DFT results

With hybrid DFT (HSE06), we obtain for Na3MgSbS in P4/nmm a calculated bandgap of 1.81 eV.